DFT results

crystal  symmetry  case  method  result  measured
BaAg2SiS4  No. 121  (211) surface  r2SCAN+rVV10  surface energy σ 0.7 J/m²  -
hafnium sulfide (Hf2S)  No. 194  -  Meep, on r2SCAN  wire-grid polarizer extinction ratio at 365 nm 21.2 dB; WGP transmittance at 365 nm 66 %  -
silver zirconium fluoride (Ag2ZrF7)  No. 15  -  PBE0  formation energy per atom -2.5 eV/atom  -
Sc5N4  R-3m  (0001) surface  r²SCAN  vacuum work function 4.8 eV  -
Mg6Rh5Cu  Immm  -  linear response in r2SCAN  EPC constant λ (r2SCAN, SOC-corrected where applicable) 0.18  -
CrB-type NbB  -  (010) surface  r²SCAN  vacuum work function 3.9 eV  NbB (Cmcm): work function 3.61 eV (298 K)
Zn3MoN4  Pmn21  -  HSE06, with r2SCAN's spin-orbit correction  theoretical bandgap of the photodiode absorber 3.28 eV  -
zirconium tantalum carbide (ZrTa2C3)  No. 71  -  r²SCAN  formation energy per atom -0.8 eV/atom  -
iron nickel phosphide (Fe3NiP4)  No. 6  -  r²SCAN  formation energy per atom -0.4 eV/atom  -
lanthanum palladium antimonide (LaPd2Sb2)  No. 129  (103) surface  r²SCAN  surface energy σ 0.8 J/m²  -
indium gallium antimonide (InGa2Sb3)  No. 9  -  r²SCAN  theoretical Kane energy at the minimum direct band gap 17.57 eV  -
NaAgGa2O4  I-4  (100) surface  r²SCAN  surface energy σ 1.3 J/m²  -
Cs4Ti3S14  C2/c  -  Boltzmann transport with scattering in proportion to the density of states (r2SCAN's bands fitted to HSE06's, with spin-orbit coupling)  Seebeck coefficient α with DOS-proportional scattering at an n-type doping level of 10²¹ cm⁻³ and 600 K -102 uV/K; Seebeck coefficient at 600 K and a hole concentration of 10²¹ cm⁻³ with a scattering rate proportional to the density of states 34 uV/K  -
o-Zr3N4  -  -  r2SCAN+rVV10  crystal density 6.34 g/cm^3; energy relative to competing phases -37 meV/atom; cohesion energy 7.18 eV/atom  Zr3N4 (cubic (c-Zr3N4), I-43d): density 7.15 g/cm³
barium yttrium oxide (BaY2O4)  No. 62  -  r2SCAN, quasi-harmonic to first order  r2SCAN-calculated average linear thermal expansivity at T = 300 K 9.6 10⁻⁶/K; linear thermal expansivity α averaged from 300 K to 1000 K using the r2SCAN meta-GGA 10.6 10⁻⁶/K; mode-averaged Grüneisen parameter at 300 K calculated with the r²SCAN functional 1.55; constant-volume thermal pressure coefficient at 300 K from the r2SCAN functional 3.47 MPa/K  linear thermal expansion coefficient 10.8 10⁻⁶/K (298 to 1273 K)
Pd5ZnP  P4/mmm  (113) surface  r²SCAN  vacuum work function 4.7 eV  -